Crystal & Symmetry & System & Theory & Remark & Result \\
\hline
LiAgHgSiSe$_4$ & Pc, #7 & - & PBEsol+D3(BJ) & doubtful: it includes the strain energy of another functional's geometry & ΔH$_{mix}$ relative to Li$_2$HgSiSe$_4$ (Pmn21) and Ag$_2$HgSiSe$_4$ (Pmn21) -1.165 meV per atom \\
In$_2$Se$_5$(100) surface & I4/m, #87 & 7.3 Å thick layer & MS0 & doubtful: it includes the strain energy of another functional's geometry & γ$_{surf}$ 0.1 J m⁻² \\
WIr$_2$Co & Amm2, #38 & Mn substitutional on Ir (site 3 of 3), 1 of 16 replaced & PBEsol & - & cell length a 4.253 Å; b-axis length 5.402 Å; c lattice constant 9.258 Å; ⟨d⟩ from the doped site to its 12 NNs 2.626 Å; volume change per atom -0.954 % \\
BaMn$_2$Sn$_2$ & I4/mmm, #139 & neutral Ba-site vacancy, 25-atom simulation cell & PBEsol & - & average outward relaxation of the first-neighbor shell around the defect -0.013 Å; maximum host-atom displacement Δr$_{max}$ 0.049 Å \\
Ga$_3$AlP$_3$As & Pmm2, #25 & neutral antisite As on the P sublattice (site 4 of 6), supercell size: 32 atoms, reference: pure elements & r²SCAN+D3(BJ)-ATM & - & ΔE$_f$ 0.2 eV \\
Ca$_2$Cu$_4$ZnGe$_3$ & P$\bar{4}$m2, #115 & neutral antisite Ge on the Ca sublattice, 30-atom simulation cell & r²SCAN+rVV10 & - & density of electronic states g(E) within roughly 0.4 eV on either side of the Fermi level 0.372 states/eV per atom \\
Pb$_2$SnSe$_2$Te & P$\bar{3}$m1, #164 & - & HSE06 & - & calculated max. energy gap near E$_F$ 0.550 eV; calculated energy of the lowest unoccupied state relative to the highest occupied state 0.550 eV \\
CaYPt$_2$ & P4/mmm, #123 & neutral Ca-site vacancy, 32-atom simulation cell & PBEsol & - & density of electronic states g(E) within roughly 0.4 eV on either side of the Fermi level 0.390 states/eV per atom \\
ZrInAl2 & I-4m2 & (100) surface, 6.0 Å film & r2SCAN & - & E$_{vac}$ − E$_F$ 4.2 eV \\
Ta$_2$Mo(110) surface & I4/mmm, #139 & 9.1 Å thick layer & HSE06 & - & E$_{vac}$ − E$_F$ 4.8 eV \\
V4O2HF7 & P1 & - & r2SCAN & - & H–neighbour distance averaged over the 2 closest atoms 1.816 Å \\
BaGa$_2$Se$_4$ & Cccm, #66 & I substitutional on Se (site 1 of 2), 1 of 16 replaced & PBEsol+D3 & doubtful: it includes the strain energy of another functional's geometry & substitutional energy 1.0 eV \\
CuAlSTe & Cc, #9 & As substitutional on Te, 1 of 10 replaced & r2SCAN & - & cell length a 7.984 Å; b-axis length 7.980 Å; c lattice constant 6.793 Å; ⟨d⟩ from the doped site to its 4 NNs 2.399 Å; volume change per atom -1.050 % \\
Pb$_7$S$_5$Se$_2$(100) surface & P$\bar{1}$, #2 & 8.2 Å thick layer & PBEsol & - & EA 3.7 eV \\
Y$_2$Pt$_2$Bi(100) surface & P4/mbm, #127 & 11.8 Å thick layer & r2SCAN & - & avg. NN distance r$_{NN}$ 2.872 Å; film thickness t from the outermost nuclear positions 9.996 Å; smallest interatomic separation 2.785 Å \\
Ge$_6$SSe$_3$Te$_2$ & P3m1, #156 & I substitutional on Te (site 2 of 2), 1 of 6 replaced & r2SCAN & - & cell length a 4.002 Å; c lattice constant 21.39 Å; ⟨d⟩ from the doped site to its 6 NNs 3.197 Å; volume change per atom 0.563 % \\
Ge-III & - & substitutional Re (site 1 of 2), 1 of 48 replaced & HSE06 & - & cell length a 5.940 Å; c lattice constant 7.068 Å; ⟨d⟩ from the doped site to its 4 NNs 2.464 Å; volume change per atom -0.266 % \\
CrSeI & Pmmn, #59 & - & HSEsol & - & largest atomic spin magnetic moment 3.140 μ_B \\
YIrSn(001) surface & Pnma, #62 & 4.0 Å thick layer & HSE12s & - & calculated band gap E$_g$ 0.0 eV \\
Lu$_2$O$_2$Se & P6$_3$/mmc, #194 & - & PBEsol & - & average volume per atom 16 Å3/atom \\
FeCo$_3$ & Pm$\bar{3}$m, #221 & - & r2SCAN & - & net magnetization 2.0 μB per atom \\
Cr$_2$Pt$_6$B & - & (111)-oriented film, slab thickness of about 14 Å, indexed in the ordered cell, Cr atoms nearest the surface replaced with W & PBEsol & - & E$_{vac}$ − E$_F$ 5.5 eV \\
Y$_5$Rh$_2$Ag & Fmmm, #69 & Mg substitutional on Ag, 1 of 4 replaced & r²SCAN+SOC & doubtful: it includes the strain energy of another functional's geometry & substitutional energy 0.7 eV \\
Sr2MoO5 & C2/m & Y substituting for Sr (6-fold site), 1 in 8 & DSH & doubtful & calculated max. energy gap near E$_F$ 4.092 eV \\